First-principles data

Ca2AlSbO6 (P21/c) (at 300 K) was studied in r²SCAN, where its lattice thermal conductivity equals 7.9 W/(m K), its isotopically pure lattice thermal conductivity equals 8.0 W/(m K), its lattice thermal conductivity in 100 nm grains equals 5.3 W/(m K), its lattice thermal diffusivity equals 2.8 mm²/s, its isochoric heat capacity equals 2.83 MJ/(m³ K) and its heat capacity weighted anharmonic linewidth percent of frequency equals 1.6.

lithium zinc germanate (Pc) (at 600 K) was studied in r²SCAN, where its lattice thermal conductivity (a) equals 6.7 W/(m K), its lattice thermal conductivity (b) equals 5.7 W/(m K) and its lattice thermal conductivity (c) equals 5.8 W/(m K).

Mn2CoSiO4 (Cm) (at 300 K) was studied in r2SCAN+U, where its lattice thermal conductivity (a) equals 3.6 W/(m K), its lattice thermal conductivity (b) equals 3.7 W/(m K) and its lattice thermal conductivity (c) equals 2.9 W/(m K).

Within r2SCAN+rVV10, WMoSe4 (P-6m2) (at 600 K) is found to have a lattice thermal conductivity of 17 W/(m K), an isotopically pure lattice thermal conductivity of 18 W/(m K), a lattice thermal conductivity in 100 nm grains of 9.8 W/(m K), a lattice thermal diffusivity of 8.7 mm²/s, an isochoric heat capacity of 1.96 MJ/(m³ K) and a heat capacity weighted anharmonic linewidth percent of frequency of 0.58.

Within r²SCAN, Hg2SnSiP4 (I-4) (at 300 K) is found to have a lattice thermal conductivity (a) of 2.2 W/(m K), a lattice thermal conductivity (b) of 2.2 W/(m K) and a lattice thermal conductivity (c) of 1.7 W/(m K).

Al2AuAgO4 (P-6m2) (at 300 K) was studied in r²SCAN, where its lattice thermal conductivity (a) equals 43 W/(m K), its lattice thermal conductivity (b) equals 43 W/(m K) and its lattice thermal conductivity (c) equals 24 W/(m K).

Within r²SCAN, Zn3B7O13F boracite (at 300 K) is found to have a lattice thermal conductivity of 5.4 W/(m K), an isotopically pure lattice thermal conductivity of 5.5 W/(m K), a lattice thermal conductivity in 100 nm grains of 3.4 W/(m K), a lattice thermal diffusivity of 2.2 mm²/s, an isochoric heat capacity of 2.47 MJ/(m³ K) and a heat capacity weighted anharmonic linewidth percent of frequency of 1.6.

Ba4Nb2TeO12 (R3m) (at 300 K) was studied in r²SCAN, where its lattice thermal conductivity equals 2.3 W/(m K), its isotopically pure lattice thermal conductivity equals 2.3 W/(m K), its lattice thermal conductivity in 100 nm grains equals 1.8 W/(m K), its lattice thermal diffusivity equals 1.0 mm²/s, its isochoric heat capacity equals 2.30 MJ/(m³ K) and its heat capacity weighted anharmonic linewidth percent of frequency equals 2.4.

Within r²SCAN, Y4O4S3 (Amm2) (at 300 K) is found to have a lattice thermal conductivity of 7.0 W/(m K), an isotopically pure lattice thermal conductivity of 7.0 W/(m K), a lattice thermal conductivity in 100 nm grains of 5.0 W/(m K), a lattice thermal diffusivity of 3.4 mm²/s, an isochoric heat capacity of 2.06 MJ/(m³ K) and a heat capacity weighted anharmonic linewidth percent of frequency of 1.4.

Within r²SCAN, LiRbS (P4/nmm) (at 300 K) is found to have a lattice thermal conductivity (a) of 2.9 W/(m K), a lattice thermal conductivity (b) of 2.9 W/(m K) and a lattice thermal conductivity (c) of 1.6 W/(m K).

Ni3VO8As (C2/m) (at 600 K) was studied in r2SCAN+U, where its lattice thermal conductivity (a) equals 5.4 W/(m K), its lattice thermal conductivity (b) equals 6.2 W/(m K) and its lattice thermal conductivity (c) equals 6.8 W/(m K).

AlAg2BS4 (I-4) (at 300 K) was studied in r²SCAN, where its lattice thermal conductivity (a) equals 1.3 W/(m K), its lattice thermal conductivity (b) equals 1.3 W/(m K) and its lattice thermal conductivity (c) equals 1.1 W/(m K).

Within r2SCAN+rVV10, In2SrAs2 (P63/mmc) (at 600 K) is found to have a lattice thermal conductivity (a) of 2.8 W/(m K), a lattice thermal conductivity (b) of 2.8 W/(m K) and a lattice thermal conductivity (c) of 2.1 W/(m K).

Within r2SCAN+rVV10, InCuTeS (I212121) (at 300 K) is found to have a lattice thermal conductivity (a) of 6.0 W/(m K), a lattice thermal conductivity (b) of 5.7 W/(m K) and a lattice thermal conductivity (c) of 4.5 W/(m K).

Within r²SCAN, BeZnGe2N4 (I-4) (at 600 K) is found to have a lattice thermal conductivity of 20 W/(m K), an isotopically pure lattice thermal conductivity of 22 W/(m K), a lattice thermal conductivity in 100 nm grains of 11 W/(m K), a lattice thermal diffusivity of 5.7 mm²/s, an isochoric heat capacity of 3.58 MJ/(m³ K) and a heat capacity weighted anharmonic linewidth percent of frequency of 0.97.

Within r2SCAN+U, VCa5O6 (C2/m) (at 600 K) is found to have a lattice thermal conductivity of 8.3 W/(m K), an isotopically pure lattice thermal conductivity of 8.4 W/(m K), a lattice thermal conductivity in 100 nm grains of 5.5 W/(m K), a lattice thermal diffusivity of 2.8 mm²/s, an isochoric heat capacity of 3.02 MJ/(m³ K) and a heat capacity weighted anharmonic linewidth percent of frequency of 3.4.

RuGdO4 (C2/c) (at 600 K) was studied in r²SCAN, where its lattice thermal conductivity (a) equals 4.1 W/(m K), its lattice thermal conductivity (b) equals 3.3 W/(m K) and its lattice thermal conductivity (c) equals 4.4 W/(m K).

Within r²SCAN, Pd2Ta (Immm) (at 600 K) (remark: metallic, and in good metals electrons carry most of the heat; by r2SCAN, their part is 47 W/(m K) at 300 K; the lattice part leaves out scattering by electrons, so may be too high) is found to have a lattice thermal conductivity of 5.0 W/(m K), an isotopically pure lattice thermal conductivity of 5.1 W/(m K), a lattice thermal conductivity in 100 nm grains of 4.3 W/(m K), a lattice thermal diffusivity of 1.9 mm²/s, an isochoric heat capacity of 2.64 MJ/(m³ K) and a heat capacity weighted anharmonic linewidth percent of frequency of 2.0.

Within r2SCAN+U, FeGaRuO6 (P-31c) (at 300 K) (remark: metallic, and in good metals electrons carry most of the heat; the lattice part leaves out scattering by electrons, so may be too high) is found to have a lattice thermal conductivity of 5.2 W/(m K), an isotopically pure lattice thermal conductivity of 5.2 W/(m K), a lattice thermal conductivity in 100 nm grains of 3.7 W/(m K), a lattice thermal diffusivity of 1.7 mm²/s, an isochoric heat capacity of 3.07 MJ/(m³ K) and a heat capacity weighted anharmonic linewidth percent of frequency of 2.4.

Within r2SCAN+rVV10, PtNiS4 (P2/m) (at 600 K) is found to have a lattice thermal conductivity of 25 W/(m K), an isotopically pure lattice thermal conductivity of 26 W/(m K), a lattice thermal conductivity in 100 nm grains of 14 W/(m K), a lattice thermal diffusivity of 12 mm²/s, an isochoric heat capacity of 2.15 MJ/(m³ K) and a heat capacity weighted anharmonic linewidth percent of frequency of 0.75.

Within r²SCAN, Ti4Ba2O9F2 (C2/m) (at 300 K) is found to have a lattice thermal conductivity (a) of 2.7 W/(m K), a lattice thermal conductivity (b) of 4.6 W/(m K) and a lattice thermal conductivity (c) of 2.8 W/(m K).

Within r2SCAN+rVV10, VCr3GaTe8 (R3m) (at 600 K) (remark: metallic, and in good metals electrons carry most of the heat; the lattice part leaves out scattering by electrons, so may be too high) is found to have a lattice thermal conductivity (a) of 0.67 W/(m K), a lattice thermal conductivity (b) of 0.67 W/(m K) and a lattice thermal conductivity (c) of 0.73 W/(m K).

BaSeS2 (P-421m) (at 600 K) was studied in r2SCAN+rVV10, where its lattice thermal conductivity (a) equals 1.1 W/(m K), its lattice thermal conductivity (b) equals 1.1 W/(m K) and its lattice thermal conductivity (c) equals 1.0 W/(m K).

In experiments on CdGeP2 (I-42d), the thermal conductivity is 0.11 W/(cm K) (polycrystal, 298.2 K, n-type, stoichiometric) and the thermal conductivity is 11 W/(m K) (chalcopyrite, 300 K). chalcopyrite CdGeP2 (I-42d) (at 300 K) was studied in r²SCAN, where its lattice thermal conductivity (a) equals 14 W/(m K), its lattice thermal conductivity (b) equals 14 W/(m K) and its lattice thermal conductivity (c) equals 14 W/(m K).

RhSO4F (P-1) (at 300 K) was studied in r²SCAN, where its lattice thermal conductivity (a) equals 5.6 W/(m K), its lattice thermal conductivity (b) equals 8.4 W/(m K) and its lattice thermal conductivity (c) equals 6.2 W/(m K).

SrZnSb (C2/m) (at 600 K) was studied in r2SCAN+rVV10, where its lattice thermal conductivity (a) equals 1.5 W/(m K), its lattice thermal conductivity (b) equals 1.2 W/(m K) and its lattice thermal conductivity (c) equals 0.84 W/(m K).

PtCu4O5 (P2/m) (at 300 K) was studied in r²SCAN, where its lattice thermal conductivity (a) equals 34 W/(m K), its lattice thermal conductivity (b) equals 28 W/(m K) and its lattice thermal conductivity (c) equals 33 W/(m K).

As measured, BaSi2 (Pnma) has a thermal conductivity of 1.55 W/(m K) (293 K). cubic barium disilicide (at 300 K) was studied in r²SCAN, where its lattice thermal conductivity equals 3.8 W/(m K), its isotopically pure lattice thermal conductivity equals 3.8 W/(m K), its lattice thermal conductivity in 100 nm grains equals 2.3 W/(m K), its lattice thermal diffusivity equals 2.5 mm²/s, its isochoric heat capacity equals 1.49 MJ/(m³ K) and its heat capacity weighted anharmonic linewidth percent of frequency equals 1.6.

PtZnO3 (R-3) (at 600 K) was studied in r²SCAN, where its lattice thermal conductivity (a) equals 6.5 W/(m K), its lattice thermal conductivity (b) equals 6.5 W/(m K) and its lattice thermal conductivity (c) equals 3.6 W/(m K).

Within r2SCAN+U, LaTiP2O8 (C2) (at 300 K) is found to have a lattice thermal conductivity (a) of 2.4 W/(m K), a lattice thermal conductivity (b) of 3.5 W/(m K) and a lattice thermal conductivity (c) of 2.8 W/(m K).

Within r²SCAN, Zr3Lu4O12 (P1) (at 300 K) is found to have a lattice thermal conductivity (a) of 3.4 W/(m K), a lattice thermal conductivity (b) of 3.1 W/(m K) and a lattice thermal conductivity (c) of 2.9 W/(m K).

CaSnV2O8 (C2/m) (at 300 K) was studied in r²SCAN, where its lattice thermal conductivity (a) equals 3.6 W/(m K), its lattice thermal conductivity (b) equals 6.4 W/(m K) and its lattice thermal conductivity (c) equals 4.0 W/(m K).